DFT (LDA) run on Sb2S2Se (space group #166) (remark: doubtful: it relaxed to a cell whose proportions differ from the given one's by over 8%) finished: formation energy from the elements = -0.33 eV/atom
EAM (force field) run on Ta2AlCo5 (space group #21), +1.2% strain applied along the [100] axis (remark: without LO-TO splitting) finished: maximum zone-center phonon frequency (no LO-TO splitting) = 342 cm-1
DFT (r2SCAN) run on Pb2ZnSSe2 (space group #44) (remark: doubtful: the gap is so narrow that the bands may be crossed or inverted) finished: theoretical band gap E_g = 0.02 eV
vdW-DF3-opt1 run on strontium disilicide (SrSi2) (space group #62) finished: theoretical band gap E_g = 0.61 eV [experiment: SrSi2 (SrSi2 type, P4332): band gap = 0.04 eV (thermal gap from carrier density at 180-300 K, Hall carrier density)]
HSEsol run on Cd3ZnSe4 (space group R3m) finished: cell volume per atom = 26.5 A^3/atom
DFT (r2SCAN) run on ZnInAsSe (space group #160) finished: directional harmonic mean hole mass ⟨1/m_h*⟩⁻¹ = 0.133 mₑ
DFT-PBEsol run on Zr4GaC2S (space group #187) finished: elastic stiffness c33 = 269.5 GPa, elastic stiffness c44 = 116.7 GPa, Voigt-Reuss-Hill Poisson ratio ν_VRH = 0.212, longitudinal acoustic velocity (polycrystalline average) = 6.825 km s⁻¹, polycrystalline shear wave velocity = 4.127 km s⁻¹, elastic Debye temperature θ_D = 541.1 K
DFT-PBEsol run on MnPtH6 (space group #148) finished: cell volume per atom = 7.9 A^3/atom
SevenNet-0 (machine-learned potential) run on TiMoSi2 (space group #31) finished: K_0 = 173 GPa
LAK run on CaTi2Ir3 (space group P4/mmm) finished: theoretical band gap E_g = 0.00 eV
MACE-MPA-0 (machine-learned potential) run on GaAl3N2P2 (space group #156), biaxially strained by +3% in the (0001) plane finished: cell volume per atom = 16.2 A^3/atom
optB88-vdW run on Ni2CuAl2 (space group #156) finished: cell volume per atom = 13.6 A^3/atom
r2SCAN+D3(BJ) run on vacancy-ordered double perovskite cesium zirconium bromide (space group #225) (remark: without LO-TO splitting) finished: maximum zone-center phonon frequency (no LO-TO splitting) = 226 cm-1
DFT-PBEsol run on Rb2TlI3 (space group #71), biaxially strained by -0.75% in the (001) plane finished: theoretical band gap E_g = 3.22 eV
OFR2 run on VPt (space group #123), biaxially strained by +4.5% in the (100) plane finished: theoretical band gap E_g = 0.00 eV
DFT (r2SCAN) run on Al4P3As (space group #121), -1.2% strain applied along the [001] axis (remark: without LO-TO splitting) finished: maximum zone-center phonon frequency (no LO-TO splitting) = 437 cm-1